Simulation summary

formula  symmetry  system  functional  remark  result
CoPtFeMn  P4mm, #99  -1.5% strain applied along the [001] axis  CHGNet 0.3.0 (machine-learned potential)  -  elastic strain energy 0.459 meV atom⁻¹; tension-positive uniaxial stress -0.825 GPa
Cd8Se5Te3  P3m1  -3% biaxial strain in the (0001) plane, other dimensions held  PBEsol  doubtful  elastic strain energy 20.80 meV atom⁻¹
GaY3O6  Cmc21, #36  +1% strain applied along the [001] axis  MACE-MPA-0+D3(BJ) (machine-learned potential)  -  elastic strain energy 1.002 meV atom⁻¹; tension-positive uniaxial stress 2.387 GPa
AgCuSe (copper silver selenide)  Cmcm, #63  +3.6% [001]/[100] shear strain  r²SCAN  -  elastic strain energy 0.825 meV atom⁻¹; shear stress τ 0.368 GPa